Formula	Symmetry	System	Functional	Remark	Result
Pb2HfTiO6	R3m	-	DFT-r2SCAN	doubtful: it includes the strain energy of another functional's geometry	ΔE$_{f}$ -2.71 eV atom⁻¹
CuPt-ordered In$_{2}$PAs	-	-	DFT-PBE	-	cell volume per atom 28.3 Å^3/atom
Bi$_{2}$Ga$_{2}$Al$_{2}$S$_{9}$	Pbam	-	HSE06@PBE	-	calculated minimum vertical band gap 2.257 eV
AuIn4	Ccce	-0.75% biaxial strain in the (001) plane	DFT-PBE	-	near-Fermi-level density of states (DOS, window half-width ≈ 0.2 eV) 0.404 states/eV per atom; ΔE vs. the undeformed cell 0.650 meV atom⁻¹; mean in-plane stress (negative in compression) -0.543 GPa
HfZr$_{2}$TiSe$_{8}$	P2/m	-0.5% biaxial strain in the (100) plane	r2SCAN+D3(BJ)	-	maximum first-shell bond length around zirconium 2.692 Å; ε$_{⊥}$ (normal to the (100) plane) 0.214 %
IrNiC	Fdd2	-	DFT-PBE	-	magnetic moment 0.00 μB per atom
HgZnSeTe	R3m	on the lattice of CdZnSeTe	MACE-MPA-0 (machine-learned potential)	without LO-TO splitting	highest optical phonon frequency at Γ 186 cm-1
Co2PtNi2	R-3m	-	r2SCAN+rVV10	-	near-Fermi-level density of states (DOS, window half-width ≈ 0.2 eV) 1.027 states/eV per atom; spin polarization P close to the Fermi level -73.01 %; maximum local spin moment 1.965 Bohr magnetons
BaAl$_{2}$ZrO$_{6}$	I$\bar{4}$2m	-	rigid-ion Morse (force field)	without LO-TO splitting	highest optical phonon frequency at Γ 828 cm-1
YScGaN$_{3}$	I4mm	-	DFT-PBE	-	electron effective mass 0.17 m₀
Ta$_{3}$W$_{3}$C$_{4}$	P3m1	-	MACE-MPA-0 (machine-learned potential)	-	cell volume per atom 12.3 Å^3/atom
AuCNS	P63mc	-	DFT-PBEsol	-	m$_{h}$* (harmonic average over directions) 0.581 m₀